DFT results

Calculations on a neutral copper interstitial in ordered PtS$_{0.2}$Se$_{0.8}$Te (P3m1, trigonal) (45-atom supercell) with rVV10 yield an electronic DOS in a window of about ±0.4 eV centered on the Fermi energy of 0.418 states/eV per atom.

With DFT (PBEsol), we obtain for YAg$_8$ (I4/mmm, tetragonal) a cell volume per atom of 17.9 Å^3/atom.

With DFT-LDA, we obtain for Bi substituting for Al (next to 10 Al and 2 Mo) in MoAl5 (R-3c) (2.5% Bi) an electronic DOS in a window of about ±0.4 eV centered on the Fermi energy of 0.317 states/eV per atom.

With SevenNet-l3i5 (machine-learned potential), we obtain for Mg substituting for Mn in AlB2-type MnB2 (P6/mmm) (1 in 8) a ΔE$_{sub}$ of 0.40 eV.

With r²SCAN-L, we obtain for Ru$_5$Ni$_3$ (P3m1, trigonal) an electronic DOS in a window of about ±0.4 eV centered on the Fermi energy of 1.223 states/eV per atom.

With r2SCAN meta-GGA, we obtain for SrAgSBr (P4/nmm, tetragonal) a cell volume per atom of 25.9 Å^3/atom.

With DFT (PBEsol), we obtain for the (100) surface of PuIr2Si2 (P4/nmm) (8.2 Å film) (remark: not the ground state) a calculated VBM–CBM gap of 0.00 eV.

With DFT (PBEsol), we obtain for a (100)-oriented V2TiMoO8 surface (Cmm2) (t_film = 9.7 Å) an electronic DOS in a window of about ±0.2 eV centered on the Fermi energy of 0.400 states/eV per atom, a spin polarization near E$_F$ of -9.06 % and a maximum atom-resolved spin moment of 1.179 μB.

With HSE06 hybrid DFT, we obtain for a neutral gallium self-interstitial in Ba$_2$AgGa$_4$Ge$_3$ (P$\bar{4}$m2, tetragonal) (30-atom supercell) an electronic DOS in a window of about ±0.4 eV centered on the Fermi energy of 0.269 states/eV per atom.

With rSCAN, we obtain for silver incorporated on the hafnium sublattice (8-fold site) in Hf$_5$Ge$_3$ (P6$_3$/mcm, hexagonal) (site fraction 1/20) (remark: doubtful: it includes the strain energy of another functional's geometry) a ΔE$_{sub}$ of 1.99 eV.

Calculations on a neutral missing zirconium atom (site 2 of 5) in Mg$_3$HfZr$_{12}$ (P4/mmm, tetragonal) (32-atom supercell) with r²SCAN+D3(BJ)-ATM yield an electronic DOS in a window of about ±0.4 eV centered on the Fermi energy of 1.049 states/eV per atom.

With r2SCAN meta-GGA, we obtain for selenium incorporated on the chlorine sublattice in Rb$_2$GeCl$_4$Br$_2$ (I4/mmm, tetragonal) (site fraction 1/16) a calculated widest gap in the density of states around E$_F$ of 0.890 eV and a calculated HOMO-LUMO gap of 0.890 eV.

With r2SCAN meta-GGA, we obtain for a neutral barium self-interstitial in BaIrZnIn (R3m, rhombohedral) (32-atom supercell, referenced to the pure elements) an energy of formation of 1.32 eV.

With N12, we obtain for a (010)-oriented film of Cs$_2$HOCl (thickness ≈ 9 Å, indices referred to the ordered cell, K substituted for the outermost Cs) a valence band maximum below the vacuum level of 4.76 eV.

With r2SCAN meta-GGA, we obtain for a neutral missing oxygen atom in Ba$_3$SiO (Imma, orthorhombic) (30-atom supercell, referenced to the pure elements) an energy of formation of 6.60 eV.

With rev-vdW-DF2, we obtain for CDW phase of 1T-TiSe$_2$ an electronic DOS in a window of about ±0.4 eV centered on the Fermi energy of 0.367 states/eV per atom.